Formula; Space group; System; Functional; Distance from the W atom to its nearest neighbour, S (charge -2) [Å]; Displacement of the W atom from the lattice site (charge -2) [Å]
triclinic ordered GeSe0.75S0.25; No. 2; W substituting for Ge, ordered alloy, Wyckoff 2i, site coordination 1 S + 2 Se, d_avg = 2.53 Å; HSE06; 2.46; 0.85